Calculations on CaBa2B2Se4O2 [P-1, No. 2] with r2SCAN meta-GGA yield a bulk modulus of 34 GPa.
Calculations on LaSrSi2 [Cmcm, No. 63] with PET-OMAD-S (machine-learned potential) yield a bulk modulus of 49 GPa.
With PET-OMAD-S (machine-learned potential), we obtain for Li2Cs3I5 [Imm2, No. 44] a bulk modulus of 12 GPa.
Calculations on W2TaN3 [P4/mmm, No. 123] with DFT (PBEsol) yield a bulk modulus of 348 GPa.
Calculations on Ni5Fe [P4/mmm, No. 123] with DFT (PBEsol) yield a bulk modulus of 222 GPa.
With HSE06 hybrid DFT, we obtain for Al2Au4TiSc [P4/mmm, No. 123] a bulk modulus of 140 GPa.
With DFT (PBEsol), we obtain for V2AgCuO6 [R3, No. 146] a bulk modulus of 134 GPa.
Calculations on GaNaSi [P6_3/mmc, No. 194] with DFT (PBEsol) yield a bulk modulus of 38 GPa.
With DFT (PBEsol), we obtain for CoAl2 [P4/mmm, No. 123] a bulk modulus of 132 GPa.
Calculations on SnInAu [P4_2/mmc, No. 131] with PET-MAD-S 1.6 (machine-learned potential) yield a bulk modulus of 64 GPa.
Calculations on Ag3CsSe2 [P-3m1, No. 164] with PET-MAD-S 1.6 (machine-learned potential) (remark: doubtful: it relaxed to a cell whose proportions differ from the given one's by over 8%) yield a bulk modulus of 12 GPa.
With DFT (PBEsol), we obtain for SnPdPtMg [F-43m, No. 216] a bulk modulus of 141 GPa.
With DFT (PBEsol), we obtain for quaternary Heusler AlCoFeTi a bulk modulus of 207 GPa.
With PET-OMat-S (machine-learned potential), we obtain for Al3Rh4Ti [P4/mmm, No. 123] a bulk modulus of 189 GPa.
Calculations on MoTi3 [Cmcm, No. 63] with DFT (PBEsol) yield a bulk modulus of 144 GPa.
Calculations on LaCu2Al3 [P6/mmm] with PET-OMat-S (machine-learned potential) yield a bulk modulus of 88 GPa.
Calculations on AlNi7 [I4/mmm, No. 139] with PET-OMat-S (machine-learned potential) yield a bulk modulus of 197 GPa.
With PET-OMat-S (machine-learned potential), we obtain for BaSrSn2S4 [P2/m] a bulk modulus of 50 GPa.
With DFT (PBEsol), we obtain for Sn4Ir4CuZn [C2/m, No. 12] a bulk modulus of 164 GPa.
Calculations on NiCoGeSi3 [R3m, No. 160] with HSE06 hybrid DFT yield a bulk modulus of 172 GPa.
With DFT (PBEsol), we obtain for TiBiCuS4 [Imma, No. 74] a bulk modulus of 79 GPa.
With DFT (PBEsol), we obtain for Al4InAs4Sb [Imm2, No. 44] a bulk modulus of 64 GPa.
Calculations on SrGe2S3 [P-3m1, No. 164] with DFT (PBEsol) yield a bulk modulus of 65 GPa.
Calculations on Sc4SeS3Cl4 [Fmm2, No. 42] with rVV10 yield a bulk modulus of 34 GPa.
Calculations on Ga2In3As5 [Imm2, No. 44] with DFT (PBEsol) yield a bulk modulus of 60 GPa.
With DFT (PBEsol), we obtain for Y2GaSi2 [Immm] a bulk modulus of 89 GPa.
With MACE-MPA-0 (machine-learned potential), we obtain for Mg7Se6Te [R3m] a bulk modulus of 48 GPa.
Calculations on Zr3VC2N2 [P-6m2] with PET-OMAD-S (machine-learned potential) yield a bulk modulus of 242 GPa.
With DFT-LDA, we obtain for CdRhPdZn [F-43m] a bulk modulus of 184 GPa.
Calculations on Pt8Sc [I4/mmm, No. 139] with DFT (PBEsol) yield a bulk modulus of 259 GPa.
Calculations on Ni8B3C [P422, No. 89] with DFT (PBEsol) yield a bulk modulus of 281 GPa.
With PET-OMat-S (machine-learned potential), we obtain for ZnCoRuY2 [Imm2, No. 44] a bulk modulus of 90 GPa.